First-principles data

| Crystal | Symmetry | Functional | Average volume per atom [Å³/atom] |
|---|---|---|---|
| CaO$_4$Os | I4$_1$/a, no. 88 | r²SCAN | 12.9 |